{"compound": "HfRhNiSn", "space_group": "F-43m", "system": "neutral Hf-on-Ni antisite, 32-atom cell", "method": "HISS", "density of states within about 0.4 eV of the Fermi energy [states/eV per atom]": 0.384}
{"compound": "ordered NbNiGe0.5Si0.5(010) surface", "space_group": "No. 26", "system": "14.2 Å film", "method": "HSE12s", "computed band-gap energy [eV]": 0.00}